DFT results

Crystal	Space group	System	Functional	Remark	Result
Ge₇Si	R3m	P-for-Ge substitution (site 3 of 7), 1 in 28	LDA	doubtful: it includes the strain energy of another functional's geometry	substitution energy 0.4 eV
germanium phosphide	-	neutral Ge on the P site (site 3 of 3) in a sheet, 36-atom cell	PBE	-	work function 5.6 eV
SnGe2N4	P21/m	(010) surface, 4.8 Å film	PBE0@PBE	-	electron affinity 5.7 eV
Cd₃Br₄Cl₂	P-1	-	LDA	-	mean electron effective mass 0.42 m_e
(11-20) GaInP₂ surface	P3m1	4.0 Å film	PBEsol	-	ionization energy 5.7 eV
(111) fcc nickel surface	-	8.0 Å film	WC	-	density of states within about 0.2 eV of the Fermi level 1.734 states/eV per atom; spin polarisation near the Fermi level -80.30 %; largest spin moment on one atom 0.689 μB
GaInSSe	R3m	two-dimensional (2D) nanosheet, 1 layer	PBE+D3(BJ)	-	mean distance to the nearest neighbour 2.511 Å; height between the outermost atoms 5.052 Å; lattice constant a 3.794 Å
Al₈Zn₂NiCu	P422	-	PBE	doubtful: it includes the strain energy of another functional's geometry	energy of mixing from NiZnAl4 and CuZnAl4 in the I422 structure -7.514 meV/atom
NiTh	-	(100)-oriented film, about 14 Å thick, with La for the outermost Th	LDA	-	theoretical band gap 0.0 eV
(100) NiPtGe₂ surface	Pmn2₁	3.6 Å film	PBEsol	doubtful	work function 4.9 eV
NiPt₂Co	Pmmm	-	PBE	-	density of states within about 0.2 eV of the Fermi level 1.178 states/eV per atom; mean Fermi velocity 3.053 10⁵ m/s; spin polarisation near the Fermi level -57.38 %; shear modulus (Hill average) 102.8 GPa; Young's modulus (Hill average) 266.7 GPa; largest spin moment on one atom 1.951 μB
Li₉Si₄	P6₃/mmc	-	PET-OMat-S (machine-learned potential)	-	formation energy -0.2 eV/atom
NbSSe	P-3m1	two-dimensional (2D) nanosheet, 2 layers	PBE	-	density of states within about 0.2 eV of the Fermi level 0.869 states/eV per atom
(10-10) chromium(III) fluoride surface	R-3c	5.7 Å film	r²SCAN	-	net magnetic moment 0.8 μB/atom
zinc-blende InSb	F-43m	(110) surface, 6.9 Å film	PBEsol	-	mean distance to the nearest neighbour 2.824 Å; distance between the film's outermost nuclei 5.164 Å; shortest distance between two atoms 2.814 Å
SnZrS₂Se₂	Pm	two-dimensional (2D) nanosheet, 1 layer	LDA	doubtful	work function 6.1 eV
(110) Al₇Cu surface	Pmmm	9.1 Å film	PBEsol	-	surface energy 1.0 J/m2
InGa₂N₃	R3	As-for-N substitution (site 1 of 4), 1 in 12	HSE06@PBE	-	theoretical widest gap near the Fermi level 1.571 eV; theoretical gap between filled and empty levels 1.571 eV
InSc₃N₄	R-3m	neutral In-site vacancy, 32-atom cell	PBEsol	doubtful	net spin moment of the cell 0.278 μB; largest spin moment on one atom 0.027 μB
Ti2VN3	I4/mmm	(001) surface, 12.5 Å film	PBEsol	-	work function 3.2 eV
MoWSi₄	Cmme	-	PBEsol	-	formation energy -0.5 eV/atom
Cd2SiGeO6	R-3	-	MACE-MPA-0 (machine-learned potential)	-	volume 10 Å³/atom
(001) diamond-cubic germanium surface	-	5.7 Å film, hydrogen-capped	MS2	-	ionization energy 5.3 eV
(110) alpha-BiLi surface	-	4.7 Å film	PBEsol	doubtful	density of states within about 0.2 eV of the Fermi level 0.425 states/eV per atom